First-principles data

Task: estimate the r²SCAN result for NbN (niobium mononitride) (Fm-3m, cubic) (uniaxial tension along [111] superimposed on a constant hydrostatic pressure of 8 GPa, other stress components relaxed, stress and strain relative to the hydrostatic state) (remark: in r2SCAN the structure is unstable, or nearly so, even before it's strained).
Answer: Nb-N bond length (most elongated bond of this type) under a tensile strain of 10.6% 2.213 angstrom, Nb-N bond length (most elongated bond of this type) under a tensile strain of 11.2% 2.214 angstrom, Nb-N bond length (most elongated bond of this type) under a tensile strain of 12.5% 2.218 angstrom, Nb-N bond length (most elongated bond of this type) under a tensile strain of 15% 2.228 angstrom, Nb-N bond length (most elongated bond of this type) under a tensile strain of 17.5% 2.240 angstrom and Nb-N bond length (most elongated bond of this type) under a tensile strain of 20% 2.254 angstrom